* wurtzite AlN with Sc on 33.3% of the cation sites, (0001) film at -2% biaxial strain, one quasi-random Al32Sc16N48 cell: DFT (r2SCAN) (remark: not checked against measurements) piezoelectrically stiffened longitudinal sound velocity along the c axis 9.29 km s⁻¹
* AB-type thermal ALD process (A = TiI4, B = SiH3Cl) for TiSi2 on Si-terminated TiSi2(111) in the C54 structure, doses: 10 Pa for 2 s then 100 Pa for 10 s, with 5 s purges: a mean-field microkinetic model on r2SCAN+rVV10//rev-vdW-DF2 (worse than guessing on published processes) (remark: this model missed its lab check; some by-products' volatility is assumed; saturation is unsure, as dense layers rebuild the surface; no growth of TiSi2; that may be false, as this functional puts deposition too far uphill) net Si deposition per ALD cycle at 100 °C 0.00 atoms/nm², net Ti deposition per ALD cycle at 100 °C 0.00 atoms/nm², net Si deposition per ALD cycle at 200 °C 0.00 atoms/nm², net Ti deposition per ALD cycle at 200 °C 0.00 atoms/nm², net Si deposition per ALD cycle at 300 °C 0.00 atoms/nm², net Ti deposition per ALD cycle at 300 °C 0.00 atoms/nm²
* porous organosilicate glass (SiCOH) with two methyl groups to three Si (modelled as Si27C18O45H54), reaction Si-CH3 + H2 → Si-H + CH4 of one molecule with one Si-CH3 bond, at one 1.84 Å bond picked as typical, with the attacked Si bonded to 3 O and 1 C, and the leaving C to 3 H and 1 Si at angles of 111°, 111° and 112° to the bond: rev-vdW-DF2 on r2SCAN+rVV10 geometries (remark: not checked against measurements; the glass is a bond-switching model) energy of the molecular precursor state relative to the gas-phase molecule plus the empty glass -0.06 eV
* CH2CH* fragmentation step giving CH2* + CH* on an Cu(111) slab: harmonic transition-state theory on rev-vdW-DF2 (remark: this method missed its lab check on barriers) log10 of the forward rate constant in s⁻¹ at 200 °C -3.8, log10 of the forward rate constant in s⁻¹ at 300 °C -1.0, log10 of the forward rate constant in s⁻¹ at 400 °C 1.1, 300 °C reverse rate constant per site at unit coverages, log10(k/s⁻¹) 10.7
* OH-terminated amorphous Al2O3 (7.2 OH nm⁻²), reaction O-[C3H9Si]* + Mo(NMe2)4 → O-Mo(NMe2)3* + [C3H9Si]NMe2 (Mo(NMe2)4 = tetrakis(dimethylamido)molybdenum) at a full inhibitor layer of (dimethylamino)trimethylsilane (bound by SiMe3(NMe2) + H* → SiC3H9* + C2H7N; 2.7 per nm²), 1.11 nm² surface unit cell: r2SCAN+rVV10 (remark: not checked against measurements; one patch of a glass that a learned potential made; the slab has a lower form) transition-state level, with the zero of energy at the separated reactants 1.53 eV, energy barrier with respect to the adsorbed state 2.19 eV, ΔEr for forming the adsorbed products from the non-interacting reactants 1.31 eV, overall energy change of reaction from isolated reactants to isolated products 0.38 eV
* 4-layer stack of H-MoTe2 in AbA BaB AbA BaB stacking, stacking listed bottom to top, anions in uppercase: optB86b-vdW (remark: not checked against measurements) interlayer distance between the facing atomic planes of layers 1 and 2 from the bottom 3.409 Å, interlayer distance between the facing atomic planes of layers 2 and 3 from the bottom 3.415 Å, interlayer distance between the facing atomic planes of layers 3 and 4 from the bottom 3.409 Å
* the gas-phase dissociative electron attachment e⁻ + SiClBrI2 → SiClI2⁻ + Br: ωB97M-V//ωB97X-D3(BJ) (remark: not checked against measurements) thermochemical onset at 0 K 0.40 eV
* Sc2Ir5SiB2 [P4/mbm], r2SCAN structure: HSE06 + Boltzmann transport with a constant relaxation time (remark: the same calculation in r2SCAN missed its lab check on Hall coefficients for a constant mean free path; so anisotropic that a polycrystal's value can lie far from the mean) ordinary Hall effect (OHE) coefficient in a weak a-axis magnetic field at 295 K (negative for electrons) -2.62 ×10⁻¹⁰ m³/C, RH (ordinary, B → 0, B ∥ c, T = 295 K, negative if electron-like) -25.8 ×10⁻¹⁰ m³/C, ordinary RH at 295 K (low-field limit, directional average, negative if electron-like) -10.4 ×10⁻¹⁰ m³/C
* bare NiAl(110), surface Ni atom (bonded to 6 Al and 4 Ni, and to Mo of the adsorbate; 0.3 Å below the adsorbate-free surface's top heavy atom) beside intact adsorbed MoCl5, coverage 1.08 per nm²: PBEsol ΔSCF on r2SCAN+rVV10 geometries (remark: its lab check passed, but had no case like this; may be in another magnetic state) Ni 2p3/2 BE (vs. EF, one-point calibration to experiment) 852.49 eV, XPS chemical shift of Ni 2p3/2 from the substrate component -0.38 eV
* amorphous 10:1:1 indium-gallium-zinc oxide, In atom (with a share of the trapped electrons; neighbours O at 2.11, 2.15, 2.16 and 2.16 Å; nearest metal In at 3.05 Å; 1.97 Å from the defect) at an O vacancy (charge 0; the missing O was bonded to 4 In; nearest metals In at 2.0 Å, In at 2.0 Å, In at 2.5 Å, In at 3.0 Å and Zn at 3.4 Å): r2SCAN ΔSCF (remark: not checked against measurements; a learned potential made the glass; it may ionize in a larger cell) In 3d core-level binding energy shift relative to the In average in the defect-free film -0.52 eV
* a stack of MoS2, MoS2 and WS2 (bottom to top) in AbA BaB AcA stacking, sites lettered from the bottom, anions in capitals, strained to a common lattice: r2SCAN+rVV10 (remark: not checked against measurements) calculated band gap Eg 1.1 eV
* Σ5 (001) twist grain boundary in fcc Al: DFT (r2SCAN) r_max of interstitial sites (site centre to nearest nucleus) 2.11 Å
* β-silicon nitride [P63/m], Se dopant on a N site, N sublattice position coordinated by 3 Si atoms, mean separation 1.73 Å, total spin magnetization 0 μB (charge state +1), 1 μB (charge state 0), metastable state of the +1 defect: HSE06 + one-dimensional multiphonon theory (remark: one charge is never the lowest (negative U); one vibration describes it poorly; from an extrapolated curve; near or past the s-wave limit, so it only shows fast capture; such values missed their lab check badly, and real capture can be far faster) electron trapping cross-section at 300 K, direct multiphonon mechanism, trap charge +1 before capture 2.7e-13 cm², electron trapping cross-section at 150 K, direct multiphonon mechanism, trap charge +1 before capture 5e-13 cm², electron trapping cross-section at 450 K, direct multiphonon mechanism, trap charge +1 before capture 1.8e-13 cm², nonradiative electron capture coefficient at 300 K, direct multiphonon emission, for a center initially in charge state +1 3.7e-06 cm³/s, activation energy of the electron capture cross-section near 300 K, charge state +1 -0.02 eV
* post-reaction complex of the ligand exchange WO2Cl2 + Al(CH3)3 → WO2(CH3)Cl + Al(CH3)2Cl in the gas phase, S = 0: PBE0-D3(BJ)//ωB97X-D3(BJ) (remark: not checked against measurements) relative enthalpy ΔH at 298 K (isolated reactants taken as zero) -161.3 kJ/mol
* Rh_4 on α-cristobalite SiO2(101) with 4.9 F/nm², lowest-lying isomer found, unreacted with the support: HSE06+D3(BJ)//r2SCAN+rVV10 (remark: the same calculation in r2SCAN+rVV10 missed its lab check; an atom lies within the surface; rests on an intact structure that is metastable against reacting with the surface) energy per atom to break the cluster up completely into isolated adatoms on the surface 1.53 eV
* gas-phase reaction ZrH(OMe)3 → ZrH(OMe)2 + OMe: PBE0-D3(BJ) (remark: not checked against measurements) BDE_298 476.8 kJ/mol, entropy of reaction, ΔS_rxn (T = 298 K, P = 1 bar) 175 J/(mol K)
* an isolated pair of neutral Ge and Hf atoms, lowest electronic state found, relative to the separate atoms: scalar-relativistic PBE0 (remark: not checked against measurements; lacks spin-orbit coupling, which matters here) pair potential V(r) at r = 1 Å 174.9 eV, pair potential V(r) at r = 1.1 Å 111.0 eV, pair potential V(r) at r = 1.2 Å 70.61 eV, pair potential V(r) at r = 1.3 Å 45.16 eV, pair potential V(r) at r = 1.4 Å 28.78 eV, pair potential V(r) at r = 1.5 Å 18.08 eV
* Ca1 In4 Ni1 [Cmcm], geometry optimized at the r²SCAN level, axis convention a < c < b: DFT-PBEsol vF (Fermi-surface average) 8.06 ×10⁵ m/s
* monoclinic ZrO2(-111), hydroxylated (4.5 bridging OH per nm²), reaction O-H* + SiMe2(NMe2)2 → O-SiMe2(NMe2)* + HNMe2 (SiMe2(NMe2)2 = bis(dimethylamino)dimethylsilane), at a gas pressure of 10 Pa, in a 1.33 nm² simulation cell: transition-state theory on HSE06-D3(BJ)//r2SCAN+rVV10 (remark: r2SCAN+rVV10 missed its lab check on sticking probabilities) decadic logarithm of the reverse reaction rate constant, k in s⁻¹, at 250 °C -4.2, log10 of the reaction probability at 250 °C -2.2
* reaction of adsorbed TaBr with adsorbed H to give adsorbed Ta and adsorbed HBr on the Si-terminated (10-12) surface of TaSi2: optB88-vdW//rev-vdW-DF2 (remark: the same calculation in rev-vdW-DF2 missed its lab check; the saddle is mainly another motion than the bond's breaking) transition-state energy relative to the separately adsorbed reactants 2.78 eV
* gaseous InI, name: indium monoiodide: ωB97M-V//ωB97X-D3(BJ) (remark: not checked against measurements) vertical ionisation energy (VIE) 8.69 eV, adiabatic electron affinity (EA_a) 0.68 eV
* intermediate formed when SiH4 oxidatively adds to RhCl(CO)2 in the gas phase to afford RhH(SiH3)Cl(CO)2, singlet state, after bond formation but before bond cleavage: ωB97M-V//ωB97X-D3(BJ) (remark: not checked against measurements) relative enthalpy ΔH at 298 K (isolated reactants taken as zero) -76.8 kJ/mol
* Co-doped m-ZrO2 (P21/c), 9.38 cat% Co, with 4.69% compensating O vacancies, fully relaxed, single Zr29Co3O61 SQS: DFT (r2SCAN) mean static dielectric constant at fixed strain 19.1, lowest principal static dielectric constant at constant strain 16.7, median principal value of the static relative permittivity tensor, constant strain 20.0, maximum principal static dielectric constant, strain-clamped 20.7
* Ni2Si [Pnma], randomly placed Si vacancies, 3.1 per 100 lattice sites, or 9% of the Si sites: r2SCAN on PBEsol geometries N(EF) 0.34 states/(eV atom)
* clean amorphous InGaZnO4 surface, C atom (bonded to O and Co; C-O 1.16 Å, C-Co 1.72 Å) of intact adsorbed dicobalt hexacarbonyl tert-butylacetylene, adsorbed at a surface density of 0.86 × 10¹⁴ per cm²: HSE06 ΔSCF on r2SCAN+rVV10 geometries (remark: its lab check passed, but had no case like this; one small patch, and a learned potential made the glass; less sure, as electrons probably drifted into a level that the hole pulls down) C 1s XPS binding energy referred to the vacuum level of the surface before adsorption and calibrated to a single measured peak 293.71 eV
* cassiterite (tin dioxide), Sb dopant on a Sn site, charge state +1, free-carrier scattering neglected, defect concentration 1 × 10²⁰ cm⁻³, directionally averaged: HSE06 (partly with r2SCAN force constants) + T-matrix and Boltzmann transport (remark: the same calculation in r2SCAN missed its lab check on dopants that give free carriers; the defect's scattering is probably a little low) κ_lat at 300 K with boundary scattering (L = 20 nm) 11.9 W/mK, κ_lat at 300 K with boundary scattering (L = 100 nm) 22.9 W/mK, κ_lat at 300 K with boundary scattering (L = 1000 nm) 36.5 W/mK
* Al-doped polar orthorhombic Hf0.5Zr0.5O2 (Pca2₁) with Al on 6.25% of cation sites and charge-compensating vacancies on 1.56% of O sites, single-domain (001) epitaxial film at 0% in-plane biaxial strain, single Hf15Zr15Al2O63 SQS, 1 ∥ long axis, 3 ∥ polarization defined relative to the fluorite phase: DFT-PBEsol (remark: not checked against measurements) d33,f along the film normal -4.08 pm/V
* Pd atom at the Cu/Ta2N coincidence interface with Cu(111) parallel to Ta-terminated trigonal Ta2N(0001), one impurity atom per 0.72 nm², near-coincidence match of 13:9 surface cells, in-plane rotation 13.9°, misfit accommodated by straining Ta2N -1.2% and -1.2%: DFT-PBEsol (remark: the same calculation in r2SCAN missed its lab check; an idealized interface, with no sites tried inside the Ta2N; the conductor would break within itself first) Rice-Wang change in work of separation per solute atom, solute on the Ta2N fracture surface (negative if embrittling) -0.34 eV
* freestanding Hf0.5Zr0.5O2 membrane with (001) faces and 6 cation layers, derived from the tetragonal P42/nmc polymorph, indices in the a, b, c = 3.6, 3.6, 5.2 Å setting, Hf/Zr alternating plane by plane, after adsorption of 2 H2O per side per 26 Å² cell: LDA on r2SCAN+rVV10 geometries (remark: not checked against measurements) bulk energy of the parent phase with respect to monoclinic P21/c bulk 84.5 meV per cation
* gallium phosphide [F-43m], Sb substituting for P at the (111) coherent twin boundary, rotation twin, q = 0, ΔE = E(defect at twin) − E(defect in bulk): PBEsol on rescaled r2SCAN geometries (VASP) (remark: not checked against measurements) E_site at d = 1.2 Å from the fault center (cation-face side, hexagonal layer) -0.026 eV, site energy at 2.0 Å from the fault center toward the anion face (cubic stacking) -0.011 eV
* SrTiO3 glass, reaction Sr-O + H2O → Sr-OH + H-O of one molecule with one Sr-O bond, attack at Sr in 7-fold O coordination, breaking a typical 2.59 Å bond to O, which has 1 Ti and 3 Sr nearest neighbors and bond angles of 106°, 110° and 118° with that bond: PBE0-D3(BJ) on r2SCAN+rVV10 geometries (remark: barely checked against measurements; a learned potential made the glass; other bonds change too; probably about 0.2 eV too low, to judge by coupled cluster on molecules; the search is unsure in glasses with a metal; the attacked bond doesn't fully break) ΔE‡ (relative to the separated gas molecule and glass) 0.19 eV, ETS − E(lowest state of the molecule beside the bond) 0.40 eV
* 3R-MoS2 [R3m], interstitial Ru, in the growth that favours it most, with chemical potentials relative to the elements of 0 eV for Ru: r2SCAN+rVV10 with HSE06 band edges (remark: a lower state may be missing; an unsure finite-size correction; not checked against measurements) formation energy in the +3 charge state with the Fermi level at the valence band maximum 2.06 eV